First-principles data

With r2SCAN, we obtain for Hf4ZnInC2 (space group P-6m2, No. 187) a reflectance dip wavelength of 550 nm and a dip reflectance of 39 %.
Calculations on Ca2Pt2In3Ge (space group Cm, No. 8) with r2SCAN yield a reflectance dip wavelength of 490 nm and a dip reflectance of 48 %.
With r2SCAN, we obtain for Sr2MgPd3As4 (space group P-4m2, No. 115) a reflectance dip wavelength of 500 nm and a dip reflectance of 23 %.
Calculations on La4AgGaO (space group Cmcm, No. 63) with r2SCAN yield a reflectance dip wavelength of 550 nm and a dip reflectance of 50 %.